First-principles data

Within r²SCAN+rVV10, an isolated Co adatom on Ta(110) whose top layer contains Ag at a fraction of 1/4 (remark: functionals disagree on its spin; the added element's arrangement is assumed) is found to have a nearest-neighbor Ta distance at the saddle point of the minimum-barrier hop of 2.40 Å, a z_TS − z_top(clean) for the lowest-barrier hop of 1.84 Å, a net Bader charge at the saddle point of the lowest-energy hopping path of -0.17 e and an absolute value of the Hirshfeld-projected spin moment on the adatom, easiest-hop TS of 2.01 Bohr magnetons.